compound; space group; case; theory; remark; result
MnCo2CuN; P4/mmm; -; r2SCAN; -; average volume per atom 10.8 Å^3/atom
LaCuP2; I-4m2; -; HSE06; -; "density of states N(E) averaged over approximately E_F ± 0.2 eV 0.158 states/eV per atom; avg. Fermi velocity v_F 6.180 10⁵ m/s"
AlBNAs; R3m; -3% isotropic strain within the (11-20) plane; r2SCAN; -; "E_strained − E_unstrained 29.11 meV atom⁻¹; mean in-plane stress σ_∥ (positive = tensile) -12.91 GPa"
CdN6; C2; uniaxially strained by +2.4% along [100], zero transverse strain; SevenNet-l3i5+D3(BJ) (machine-learned potential); -; "E_strained − E_unstrained 1.105 meV atom⁻¹; uniaxial stress (+ tensile, − compressive) 1.030 GPa"
BaIrGe3; I4mm; -; r2SCAN; -; "lattice parameter along the a axis 4.562 Å; c-axis length 10.25 Å; theoretical density 8.527 g/cm^3; average nearest-neighbour interatomic distance 2.655 Å"
Ga7P5Sb2; R3m; -; r2SCAN+SOC; doubtful: it includes the strain energy of another functional's geometry; enthalpy of formation -0.37 eV per atom
Ga5PBi3Sb; Imm2; -; LAK; -; density of states N(E) averaged over approximately E_F ± 0.2 eV 0.038 states/eV per atom
CdHgZn3Se5; R3m; -; r2SCAN; -; enthalpy of formation -0.68 eV per atom
CsLiGeF6; P312; -1.5% isotropic strain within the (0001) plane; HSE06; -; "lattice parameter along the a axis 5.151 Å; c-axis length 6.573 Å; theoretical density 3.589 g/cm^3; average nearest-neighbour interatomic distance 1.960 Å; smallest first-neighbour distance of fluorine 1.804 Å; maximum distance from F to its first-shell neighbors 1.804 Å"
MgHgZn2S4; R3m; +2.4% isotropic strain within the (0001) plane; r2SCAN+D4; -; average volume per atom 22.3 Å^3/atom
cubic perovskite BaSiO3; Pm-3m; -; B3PW91; -; "calculated lowest direct bandgap 3.472 eV; Voigt–Reuss–Hill shear modulus 135.9 GPa; E_Hill 334.1 GPa; c11 289.4 GPa; c12 163.0 GPa; c44 225.6 GPa"
Ba3Fe2PbO9; P-3m1; -; r2SCAN-L; not the ground state; "density of states N(E) averaged over approximately E_F ± 0.4 eV 0.213 states/eV per atom; spin polarisation near the Fermi level -2.14 %; largest local magnetic moment (spin contribution) 3.015 μB"